Calculated properties

Compound, Functional, E_form [eV atom⁻¹]
C14 Al2Hf, "r²SCAN, corrected for spin-orbit coupling", -0.51